Simulation summary

Sr3Hg3Sn2 (Cmcm), compare: mixture | PBEsol against the same mixture relaxed again | formation energy with respect to competing phases (PBEsol) 18 meV/atom
BaPt3Cu2 (P6/mmm), (11-20) surface | r2SCAN | surface energy γ 1.48 J/m^2
Y2FeSbO7 (Imma, orthorhombic) | r2SCAN | compression modulus 187 GPa
strontium aluminum oxide SrAl4O7 (C2/c, monoclinic) | HSE06 | theoretical Eg^dir 5.59 eV [observed: SrAl4O7 (C2/c): optical gap = 5.11 eV (powder, doped with 15% Dy3+, combustion synthesis, UV absorption)]
ordered Ga0.75Al0.25N (Pm, monoclinic) | first-order quasi-harmonic phonons in HSE06 (with r2SCAN's k-mesh correction) | HSE06 volume at 300 K including vibrational effects 11.21 Å³ per atom | degree of cancellation of the positive part of the thermal expansion by negative-γ phonon modes at 300 K with the HSE06 hybrid functional 0.00 %
TiW2 (P-3m1) | r2SCAN | shear modulus G 86 GPa | Young's modulus of elasticity 231 GPa
zinc tantalum oxide ZnTaO4 (P-1, triclinic) | r2SCAN+rVV10 | crystallographic density Dx 7.27 g cm⁻³ | energy relative to the most stable decomposition products 125 meV/atom | cohesive energy 5.82 eV per atom
Mg3ZnTe4 (P-43m), interstitial Fe | r2SCAN+rVV10 | Fe–host binding energy for a single guest atom -3.24 eV | effective volume of one added iron atom 18.4 Å³ | Fe-induced change in net cell magnetic moment (one atom added) 2 Bohr magnetons
GdSc2N3 (P-3m1) | r2SCAN | compression modulus 190 GPa
Mn-Be compound MnBe2 (P63/mmc, hexagonal), (0001) face | r2SCAN | surface energy γ 2.62 J/m^2
In2O3 (Pnma), (110) surface | r2SCAN+rVV10 (remark: about 0.6 eV more on a face of like energy; the crystal distorts in a learned potential) | electron affinity χ from a semilocal functional 5.57 eV | ionisation energy I at the semilocal level 6.48 eV [observed: In2O3 (Ia-3): electron affinity = 4.5 eV, ionisation energy = 8.15 eV]
Sr6La2Al5Ta3O24 (R-3m, rhombohedral) | HSE06 | bandgap calculated with spin–orbit coupling (SOC) 5.02 eV | crystallographic density Dx 6.69 g cm⁻³ | energy relative to the most stable decomposition products 22 meV/atom